Computed values

Crystal, Space group, System, Theory, Result
TiAg₅, P6̄2m, -, PBEsol, incompressibility 126 GPa
Li₂RhIn, F4̄3m, cell parameters taken from Li₂AgIn, r2SCAN, intrinsic resistivity at 300 K 11.1 uOhm cm